Simulation summary

[PBEsol] FrNa2AsS4(100) surface in I-42m, 3.6 Å slab: electron affinity = 3.28 eV